Computed values

Within HSE06, Au at a substitutional site adjacent to C at a substitutional site in Si (charge 0, spin 1/2, about Cs symmetry, nucleus: Si with 3 Si at 2.34 to 2.40 Å and 1 Au at 2.47 Å, 3.75 Å from the atom with the most spin, mean of 2 alike) (remark: the isotropic part lacks core polarization) is found to have a ²⁹Si a_iso of -30.5 MHz and an anisotropic ²⁹Si hyperfine constant b (A∥ = a + 2b) of -7.10 MHz.